formula & space group & case & method & remark & result \\
\hline
CdZrZn$_2$ & P4/mmm & - & PET-MAD-S 1.6 (machine-learned potential) & doubtful: it relaxed to a cell whose proportions differ from the given one's by over 8% & G$_{VRH}$ 30.13 GPa; Hill-averaged Young's modulus 80.98 GPa; elastic tensor component C$_{11}$ 111.2 GPa; elastic tensor component C$_{12}$ 78.94 GPa; elastic tensor component C$_{13}$ 75.71 GPa; elastic tensor component C$_{33}$ 97.57 GPa \\
GaB$_2$P$_2$Sb & P3m1 & under an applied pressure of 5 GPa & r2SCANh & - & calculated minimum vertical band gap 1.255 eV \\
gamma'-MoC & P6$_3$/mmc & under an applied pressure of 8 GPa & r2SCAN meta-GGA & - & volume change -2.128 % \\
CdSnS$_2$ & C2/m & +2.4% biaxial (001) strain at constant perpendicular cell length & CHGNet 0.3.0 (machine-learned potential) & - & minimum optical phonon frequency ω$_{min}$ at the Γ point (imaginary modes negative) -120.5 1/cm \\